DFT results

* reaction Ru(MeCp)2(g) + 5 chd(g) → Ru(s) + 5 C6H6(g) + 6 C2H4(g), chd: 1,3-cyclohexadiene: ωB97M(2) with measured sublimation enthalpies (remark: the same calculation in ωB97M-V missed its lab check) ΔH_298K for the reaction 0.90 eV